Simulation summary

orthorhombic intermetallic Ti₃Rh₅ (Pbam, orthorhombic); DFT-r2SCAN; mean energy of a set of vacancies 1.73 eV